Computed values

PBEsol run on SmLaRh2Cu2 (Imm2, no. 44) finished: energy of formation = -0.4 eV/atom
rev-vdW-DF2 run on Sc3InAl4N8 (R-3m) (remark: doubtful: it includes the strain energy of another functional's geometry) finished: energy of formation = -1.4 eV/atom
PET-OMAD-S (machine-learned potential) run on WP2 (C2/m) finished: energy of formation = -0.5 eV/atom
LDA run on HfZr3Se8 (R-3m, no. 166) (remark: doubtful: it includes the strain energy of another functional's geometry) finished: energy of formation = -1.1 eV/atom